[DFT (PBEsol)] M'-type yttrium tantalate, Bi substitutional on Ta, 1/4 substitution: substitution energy = 7.62 eV
[r2SCAN+D3(BJ)] BaBi4O6Cl2 (I4/mmm), Br substituting for Cl, 1 in 4: substitution energy = 0.30 eV
[DFT (r2SCAN)] lanthanum iridium rhodium silicide La2Ir3RhSi4 (C222, orthorhombic), As substitutional on Si (next to 4 Ir and 1 Si), 1/12 substitution: substitution energy = 0.70 eV
[DFT (LDA)] 6R-tantalum(IV) sulfide, Ti substitutional on Ta (site 1 of 2), 1/8 substitution (remark: doubtful: it includes the strain energy of another functional's geometry): substitution energy = -0.92 eV
[optB86b-vdW] MgTi5Ni6 intermetallic (C2/m, monoclinic), Nb substitutional on Ti (site 2 of 3), 1/10 substitution (remark: doubtful: it includes the strain energy of another functional's geometry): substitution energy = 0.40 eV
[hybrid DFT (HSE06)] In3AlSb4 (Cm), Ge substituting for Sb (site 6 of 8), 1 in 16 (remark: doubtful: it includes the strain energy of another functional's geometry): substitution energy = 1.15 eV
[DFT (PBEsol)] strontium palladium tin arsenide SrPd2SnAs (Cmme, orthorhombic), Pb substitutional on As, 1/6 substitution: substitution energy = 0.87 eV
[DFT (r2SCAN)] pyrite-type magnesium peroxide, Na substitutional on Mg, 1/16 substitution: substitution energy = 4.37 eV
[DFT (PBEsol)] Mg9Si5 (P63/m), Au substituting for Si (site 3 of 3), 1 in 10: substitution energy = -0.70 eV
[rMS-RPBEl] TiClI2 (Ama2, orthorhombic), Hf substitutional on Ti, 1/8 substitution (remark: doubtful: it includes the strain energy of another functional's geometry): substitution energy = -1.03 eV
[PET-OMat-S+D3(BJ) (machine-learned potential)] HgZn4SSe4 (R3m, rhombohedral), As substitutional on Se (site 1 of 4), 1/12 substitution: substitution energy = 1.82 eV
[optB88-vdW] Cd2Zn2SSe3 (Amm2, orthorhombic), Hg substitutional on Cd, 1/8 substitution (remark: doubtful: it includes the strain energy of another functional's geometry): substitution energy = 1.01 eV
[DFT (PBEsol)] Cu3Sn intermetallic (I4/mmm, tetragonal), Li substitutional on Cu (site 2 of 2), 1/24 substitution: substitution energy = -0.57 eV
[DFT (PBEsol)] radium scandium platinum oxide Ra2ScPtO6 (Fm-3m, cubic), Ir substitutional on Pt, 1/4 substitution (remark: doubtful: the cells may be in different spin or electronic states, so their differences needn't come from the stated change): substitution energy = -1.57 eV
[SevenNet-0 (machine-learned potential)] Zr5Ga3 intermetallic (P63/mcm, hexagonal), vanadium substitutional on Zr (8-fold site), 1/20 substitution: substitution energy = 0.69 eV
[PET-OMAD-S (machine-learned potential)] Y5Si3 (P63/mcm), Ba substituting for Y (15-fold site), 1 in 20: substitution energy = 1.65 eV
[r2SCAN+rVV10] mercury(II) cyanamide (P21/c, monoclinic), Bi substitutional on Hg, 1/8 substitution: substitution energy = 0.11 eV
[DFT (LDA)] post-perovskite MgGeO3 (Cmcm), Sr substituting for Mg, 1 in 6 (remark: doubtful: it includes the strain energy of another functional's geometry): substitution energy = 0.59 eV
[DFT (r2SCAN)] ZnTiN2 (I-42d), C substituting for N, 1 in 16: substitution energy = 3.97 eV
[hybrid DFT (HSE06)] HfZr3O (R-3m), Cl substituting for O, 1 in 7: substitution energy = 4.04 eV
[MACE-MPA-0 (machine-learned potential)] YHfCo4 (F-43m), La substituting for Y, 1 in 4: substitution energy = 0.80 eV
[PET-OMat-S (machine-learned potential)] kesterite Cu2ZnGeS4 (I-4), Ru substituting for Zn, 1 in 4: substitution energy = 2.38 eV
[DFT (LDA)] MgSc2CSn (P2/m, monoclinic), Zn substitutional on Mg, 1/6 substitution (remark: doubtful: it includes the strain energy of another functional's geometry): substitution energy = 0.35 eV
[DFT (r2SCAN)] zinc silicate (I-42d, tetragonal), Pt substitutional on Zn, 1/8 substitution: substitution energy = 5.42 eV